Calculations on NbGdNaKO5(001) (space group P4/nmm, tetragonal) (terminated by half a plane of K over O) with r2SCAN yield an empty surface states below conduction bottom of 0.54 eV and a tensile surface stress averaged over directions of 0.0 N/m. With r2SCAN with HSE06 band edges, we obtain for Si vacancy in Mg2Si (space group Fm-3m) (remark: further charges may be stable) a transition level above valence band (+2/+1) of 0.53 eV, a transition level below conduction band (+2/+1) of 0.04 eV, a transition level above valence band (+1/0) of 0.55 eV and a transition level below conduction band (+1/0) of 0.01 eV. Calculations on LuTeCl (space group Pmmn, orthorhombic) with r2SCAN+rVV10 yield an exfoliation energy of 11.9 meV/Å², an exfoliation energy of 48 meV/atom and an exfoliation energy from a better stacking of 12.9 meV/Å². With r2SCAN+rVV10 with HSE06 band edges, we obtain for Se_Zn in ZnCdSe2 (space group R3m, rhombohedral) (in the growth that favours it most) a formation energy with Fermi level in mid gap of 1.49 eV. With r2SCAN+rVV10 with HSE06 band edges, we obtain for S_Se in Sr5SeS4 (space group C2/m, monoclinic) (in the growth that favours it most) a formation energy with Fermi level in mid gap of -0.03 eV. Calculations on La_Ba in TiBa4Sb4 (space group P4_2/nmc, tetragonal) with r2SCAN+rVV10 with HSE06 band edges yield a unpaired electrons (charge +1) of 0.00 and a unpaired electrons (charge 0) of 1. With r2SCAN, we obtain for a neutral Ru vacancy in Gd3RuO7 (space group Cmc21) (Ru-rich) a formation energy of 7.96 eV. With HSE06, we obtain for BaNi3V2O10H2(01-15) (space group R-3m, rhombohedral) (terminated by half a plane of Ni over 2 O and OH, from the bulk band edges) an electron affinity of 2.74 eV. With r2SCAN+rVV10, we obtain for the (100) surface of CaYCuTe3 (space group P21/m) (ending in CuTe over Ca, from the bulk band edges) an electron affinity of 5.28 eV. Calculations on F_i in tetragonal lanthanum oxide fluoride with r2SCAN with HSE06 band edges (remark: further charges may be stable) yield an emission width at 300 K (electron capture at charge 0) of 0.79 eV. With r2SCAN, we obtain for the (Mg_Hf–V_O) defect complex in ferroelectric orthorhombic hafnium(IV) oxide (remark: the host may rearrange around Mg_Hf–v_O(+2)) a metastable transition level above valence band (+2/+1) of 0.49 eV. Calculations on v_O in aluminium orthovanadate (AlVO4) (space group C2/m, monoclinic) (site 4i at 0.14 0 0.01, in the growth that favours it most) with r2SCAN with HSE06 band edges (remark: further charges may be stable) yield a formation energy with Fermi level at valence band top (charge +2) of -3.83 eV and a formation energy with Fermi level at valence band top (charge +1) of -1.38 eV. Calculations on La2CP(010) (space group P1, triclinic) (terminated by 2 La over CP and, on the other side, terminated by P over La) with r2SCAN yield a mean surface energy of 0.90 J/m² and a mean tensile surface stress averaged over directions of 0.7 N/m. With r2SCAN, we obtain for the (N_O–Y_Zr) defect complex in zircon (ZrSiO4) (remark: N_O–Y_Zr(+4) may not be converged; the host may rearrange around N_O–Y_Zr(+4); N_O(+5) can rearrange into a lower defect; N_O(+5) may not be converged; the host may rearrange around N_O(+5)) a binding energy (positive if they attract) (N_O(+5) + Y_Zr(-1) → N_O–Y_Zr(+4)) of 1.90 eV. With r2SCAN+rVV10 with HSE06 band edges, we obtain for CuAu-I ordered GaInAs2 a p type limit above valence band of -0.68 eV and a n type limit below conduction band of -0.82 eV. With r2SCAN+rVV10, we obtain for a disordered solid solution of CdxGe1−xTe (x = 0.943) (space group F-43m, cubic) a formation energy of -0.46 eV per atom.